Calculated properties

Within ωB97M-V/SMD//B3LYP-D4, the fifth transition state in the aqueous cleavage of the Si-N bond of Si(OSiH3)(NH2)2-NHSiH3 (a cluster model of silicon oxynitride) by HF (3 further explicit waters, etchant at 1 mol/L, associative path; at this point: Si-N breaks) is found to have a Si-N Wiberg bond order (bond to the leaving group) of 0.09, an IAO net charge q(Si) of the central atom of 1.84 e and a partial charge on the leaving nitrogen from intrinsic atomic orbital analysis of -1.00 e.
the second Si–N cleavage intermediate of Si(NH2)2F-NHSiH3 (SiN_x cluster model) in water with NH2O⁻ as the attacking species (3 further explicit waters, etchant at 1 mol/L, associative path; at this point: adduct) was studied in ωB97M-V/SMD//B3LYP-D4, where its Si-N Wiberg bond order (bond to the leaving group) equals 0.74, its IAO net charge q(Si) of the central atom equals 1.79 e, its partial charge on the leaving nitrogen from intrinsic atomic orbital analysis equals -1.18 e and its Si-O WBO (newly formed bond) equals 0.73.